When Ti2PtAgAl2 (P-6m2) is calculated with r2SCAN, the second-order elastic constant C11 is 275 GPa, the second-order elastic constant C12 is 113 GPa, the second-order elastic constant C13 is 81.9 GPa, the second-order elastic constant C33 is 208 GPa and the second-order elastic constant C44 is 45.7 GPa.
We ran r2SCAN on YPtSn2 (Cmcm, no. 63) and found that its NN Pt–Sn separation is 2.56 Å and its NN Y–Pt separation is 3.36 Å.